DFT results

Task: estimate the DFT (r2SCAN) result for orthorhombic Ca₂Pd₂Ge₃ [Cmcm, orthorhombic].
Answer: interband ε2 (3 eV) 13 and interband ε2 (5 eV) 6.9

Q: What does DFT (r2SCAN) give for Hf3AsP2 [P63/mmc]?
A: The interband ε2 (0.5 eV) is 86, the interband ε2 (0.75 eV) is 55, the interband ε2 (1 eV) is 34, the interband ε2 (1.25 eV) is 30, the interband ε2 (1.5 eV) is 26 and the interband ε2 (2 eV) is 13.

Q: What does DFT (r2SCAN) give for rhombohedral Ca₃Cu₂In₇ [R-3m, rhombohedral]?
A: The interband ε2 (3 eV) is 12 and the interband ε2 (5 eV) is 4.1.

Q: What does r²SCAN+rVV10 give for tetragonal SrCaMg₂Bi₄ [I4mm, tetragonal]?
A: The interband ε2 (0.5 eV) is 7.4, the interband ε2 (0.75 eV) is 6.3, the interband ε2 (1 eV) is 4.0, the interband ε2 (1.25 eV) is 2.5, the interband ε2 (1.5 eV) is 2.4 and the interband ε2 (2 eV) is 4.3.

Q: What does DFT (r2SCAN) give for tetragonal YMgGa₂ [P4/mmm, tetragonal]?
A: The interband ε2 (3 eV) is 11 and the interband ε2 (5 eV) is 8.0.

Q: What does DFT (r2SCAN) give for monoclinic La₂Ru₂Si₂C [C2/m, monoclinic]?
A: The interband ε2 (3 eV) is 14 and the interband ε2 (5 eV) is 8.3.

Task: estimate the DFT (r2SCAN) result for BaSr3Mg8 [R3m].
Answer: interband ε2 (0.5 eV) 77, interband ε2 (0.75 eV) 55, interband ε2 (1 eV) 41, interband ε2 (1.25 eV) 20, interband ε2 (1.5 eV) 15 and interband ε2 (2 eV) 6.2

Q: What does DFT (r2SCAN) give for rhombohedral Sr₂CaZn₉ [R-3m, rhombohedral]?
A: The interband ε2 (0.5 eV) is 140, the interband ε2 (0.75 eV) is 82, the interband ε2 (1 eV) is 45, the interband ε2 (1.25 eV) is 35, the interband ε2 (1.5 eV) is 23 and the interband ε2 (2 eV) is 10.